DFT results

Formula, Space group, Case, Method, Result
Ba3P6O6N8, "P-3, No. 147", (11-21) slab, r2SCAN, surface energy per unit area 0.92 J m⁻²
SrLa2Mg3Sb2O12, "P1, No. 1", -, r2SCANh, net spin moment 0.00 μB per atom